Simulation summary

crystal  symmetry  theory  result
NaLaUS4  Imma  r²SCAN+rVV10  magnetisation 0.11 T
TaFe2Pt  I-4m2  DFT (r2SCAN)  magnetisation 0.88 T; spin polarisation at Fermi level -53 %